Calculated properties

Ca2YRuO6 (P21/c) was studied in DFT-r2SCAN, where its ⟨μ_spin(Ru)⟩ including induced moments equals 2.93 μ_B.

Ag6NiF8 (R-3) was studied in r²SCAN+U, where its ⟨μ_spin(Ni)⟩ including induced moments equals 2 μ_B.

Within r²SCAN+U, MgTaMoO6 (P42nm) is found to have a ⟨μ_spin(Mo)⟩ including induced moments of 1 μ_B.

Within r²SCAN+U+rVV10, cesium chromium tribromide (C2/c) is found to have a ⟨μ_spin(Cr)⟩ including induced moments of 4 μ_B.

Within DFT-r2SCAN, V6InSb (Pm-3) (remark: With all its spins parallel, the crystal lies 49 meV per spin above this order in r2SCAN, which is far less than in the model. So its spins don't follow the model, and none of these values can be relied on) is found to have a ⟨μ_spin(V)⟩ including induced moments of 1.68 μ_B.

Within DFT-r2SCAN, CoFeN2 (R3m) is found to have a ⟨μ_spin(Co)⟩ including induced moments of 1.93 μ_B and a ⟨μ_spin(Fe)⟩ including induced moments of 3.04 μ_B.

Na2Fe(SO4)F3 (P21/m) was studied in r²SCAN+U, where its ⟨μ_spin(Fe)⟩ including induced moments equals 5 μ_B.

monoclinic chromium triiodide was studied in r²SCAN+U+rVV10, where its ⟨μ_spin(Cr)⟩ including induced moments equals 3 μ_B.